| Compound | Space group | Case | Functional | Remark | Result |
|---|---|---|---|---|---|
| *SiH3Br → *SiH2Br + *H over Mo(111) | - | - | rev-vdW-DF2 | it probably has a faster way to split | Si-H distance in the transition state (breaking bond) 2.18 Å; magnitude of the transition state's imaginary frequency (rigid slab) 320 cm-1; net Bader charge on the adsorbate in the transition state -0.83 e; zero-point correction to the forward barrier -0.03 eV |
| cubic SnCuLi2 | F-43m | r2SCAN lattice parameters and atomic positions | PBEsol | - | ballistic conductance per area (across the (001) plane) 0.670 ×10¹⁵ S/m²; ballistic conductance per area (across the (110) plane) 0.669 ×10¹⁵ S/m²; ballistic conductance per area (across the (111) plane) 0.685 ×10¹⁵ S/m² |
| amorphous SiOCN with 11 at.% H (Si40O40N18C10H14 model) | - | reaction Si-O + H2 → Si-H + H-O of one molecule with one Si-O bond, mean value for 3 representative bonds | r2SCAN+rVV10 | barely checked against measurements; the glass is a bond-switching model; probably about 0.2 eV too low, to judge by coupled cluster on molecules; at some sites the attacked bond doesn't fully break | transition-state energy (relative to the free gas and the empty glass) 2.80 eV; activation barrier (from the molecule's lowest state beside the bond) 2.80 eV |
| an adlayer of C6H6 on N/Ti-terminated TiN(100) | - | 1.07 nm² cell | optB88-vdW//rev-vdW-DF2 | not checked against measurements | mean adsorption energy per adsorbate (negative if bound) (0.9 per nm²) -0.77 eV; mean adsorption energy per adsorbate (negative if bound) (1.9 per nm²) -0.79 eV; mean adsorption energy per adsorbate (negative if bound) (2.8 per nm²) -0.81 eV |
| amorphous SiO2 surface bearing 4.1 OH groups per nm² | - | reaction MoCl5 → MoCl4* + Cl*, lateral cell area: 1.45 nm² | r2SCAN+rVV10 | one patch of a glass that a learned potential made; the slab has a lower form | length of the new Cl-Si bond in the product 2.05 Å |
| interstitial Co in amorphous SiO2 | - | charge q = +1, EF − E_VBM = Eg/2, mean of the per-cell minimum-energy sites | PBEsol on r2SCAN geometries | not checked against measurements; a learned potential made the glass | solution energy (against bulk Co) 3.55 eV; solution energy (against a free Co atom) -2.27 eV |
| Al(acac)(CH3)2(ads) on IrAl(110) terminated by a mixed Al/Ir layer | - | acac: acetylacetonate | rev-vdW-DF2 | a bond is so stretched that an adsorbate may be little more than its pieces | Al-C bond length within the adsorbate 1.96 Å; longest C-C bond length within the adsorbate 1.52 Å; longest Al-O bond length within the adsorbate 1.85 Å; longest C-O bond length within the adsorbate 1.46 Å |
| amorphous Al2O3 with 7.2 OH per nm² | - | reaction CHO2* + H2 → HCOOH + H* at a full inhibitor layer of HCOOH (bound by HCOOH + OH* → CHO2* + H2O; 4.5 per nm²), 1.11 nm² cell, gas at 10 Pa | transition-state theory on HSE06-D3(BJ)//r2SCAN+rVV10 | r2SCAN+rVV10 missed its lab check on layers' densities and losses; one patch of a glass that a learned potential made; the slab has a lower form | Arrhenius activation energy of the reaction from the adsorbed state (250 °C) 1.41 eV; log10 of the rate constant of the reaction from the adsorbed state in s⁻¹ (250 °C) -2.6; log10 of the reverse rate constant in s⁻¹ (250 °C) 10.6; Arrhenius activation energy of desorption of the gaseous product (250 °C) 0.91 eV; log10 of the rate constant of desorption of the gaseous product in s⁻¹ (250 °C) 8.3; log10 of the reaction probability per collision (250 °C) -17.8 |